Calculated properties

- K2(CO2)(C2O4) (space group C2/c): DFT-HSE06 atomic volume 18.6 Å³ per atom